Simulation summary

Compound, Space group, Case, Theory, Result
indium selenide InSe, -, "atomically thin sheet, +1.5% biaxial strain in its plane", PBE, average electron effective mass 0.17 m_e
Fe-Ni compound Fe₇Ni, "P6̄m2, No. 187", -3% uniaxial strain along [0001], PBEsol, "density of states N(E) averaged over approximately E_F ± 0.2 eV 1.235 states/eV per atom; spin polarisation of the electronic states near the Fermi level -5.24 %; highest spin magnetic moment among all atomic sites 0.608 μB; strain energy per atom 13.89 meV atom⁻¹; uniaxial stress (+ tensile, − compressive) -15.17 GPa"